DFT results

low-density a-InGaZnO4 model with ρ = 4.75 g·cm⁻³, H atom (neighbours Ga at 1.61 Å (which has 3 O), Zn at 1.74 Å (3 O); nearest O at 2.77 and 2.81 Å) at an O vacancy holding one H (charge 0; as H on metal; the missing O was bonded to 1 Ga and 3 Zn; nearest metals Ga at 1.6 Å, Zn at 1.8 Å, Zn at 2.2 Å, Zn at 3.7 Å and Zn at 3.8 Å) / HSE06 on r²SCAN geometries (remark: a learned potential made the glass; this form is never the stable one in HSE06) / N_s↑ − N_s↓ in the atom's PAW sphere: 0.001 electrons